IF5 (space group Cmc21), +3% biaxial strain in the (001) plane | DD-r2SCANH | calculated minimum direct energy gap 9.740 eV
monoclinic MgSe₄Zn₃ (space group Cc) | HSEsol | calculated energy band gap 2.49 eV
rhombohedral CaCl₆Pd (space group R3̄m) | PET-OMat-S+D3(BJ) (machine-learned potential) | elastic tensor component C11 12.77 GPa | elastic tensor component C12 5.35 GPa | elastic tensor component C13 11.71 GPa | elastic tensor component C33 58.11 GPa | elastic tensor component C44 10.18 GPa
orthorhombic Ge₂U (space group Cmmm), +4.5% biaxial strain in the (100) plane, other dimensions held | DFT (r2SCAN) | total magnetic moment per atom 0.78 μB/atom; vs expt.: unstrained Ge2U (Cmmm): saturation moment per atom 0.467 μB (low temperature)